Cu in Fm-3m, decohesion at a (100) layer of antimony atoms substituting for copper, 1 Sb per 4 primitive in-plane unit cells (planar density 3.92 × 10¹⁴ cm⁻²), electrically neutral cell, fracture plane between layers initially 1.79 Å apart
functional: DFT-r2SCAN
remark: not checked against measurements
change in the rigid work of separation per Sb atom (from the pure crystal's): -1.45 eV
peak traction (in rigid separation): 17.9 GPa
relative change in the peak traction (from the pure crystal's): -24.0 %